Calculated properties

formula & system & functional & distance between the B and Cl atoms whose bond is broken in the reaction [Å] & Mayer bond order of the reaction's scissile B–Cl bond & separation of the osmium and chlorine atoms between which the reaction forms a bond [Å] & Mayer bond order of the Os–Cl bond formed in the reaction & separation of the boron and oxygen atoms between which the reaction forms a bond [Å] & Mayer bond order of the B–O bond formed in the reaction \\
\hline
transition state for the gas-phase addition reaction OsO$_4$ + BCl$_3$ → OsO$_3$(BCl$_2$O)Cl & step 1 of the 2-step singlet mechanism & ωB97X-D3(BJ) & 1.83 & 1.08 & 3.09 & 0.19 & 1.71 & 0.56 \\